Calculations on VAs2O4 [P42/mbc, #135] with DFT (r2SCAN) yield a volume of 14.2 Å³ per atom. With DFT (r2SCAN), we obtain for PdRuMoO6 [Pc, #7] a volume of 11.4 Å³ per atom. With DFT (r2SCAN), we obtain for Sr3O2 [Pmmn] a volume of 23.9 Å³ per atom. Calculations on Ba2HgIrO6 [Fm-3m, #225] with r²SCAN+rVV10 yield a volume of 14.8 Å³ per atom. Calculations on TlOsO3 [P1, #1] with DFT (r2SCAN) yield a volume of 14.0 Å³ per atom. Calculations on Sr7Nb5O18 [P21/c, #14] with DFT-PBEsol yield a volume of 13.4 Å³ per atom. Calculations on Ca5As3 [P63/mcm, #193] with r²SCAN+rVV10 yield a volume of 25.9 Å³ per atom. With DFT (r2SCAN), we obtain for Ba3Cu2O5 [P4/mmm] a volume of 16.4 Å³ per atom.